compound, case, theory, remark, ground-state charge state in the p-type limit (EF at the Si VBM) [e], q at EF = E_CBM of Si [e]
interstitial H near the SiO2/Si(111) interface, "0.1 Å inside a-SiO2 from interface 1, Si coordination number 2 (q = +1) and 1 (q = -1)", r²SCAN, one site in one model; shallow levels aren't counted; its rebonding leaves an atom further out short of a bond, 1, -1
N vacancy complexed with added oxygen near the interface of a Si2N2O film with its Si(001) substrate, 0.2 Å on the silicon side of interface no. 1, HISS, one site in one model; shallow levels aren't counted, 1, 0.00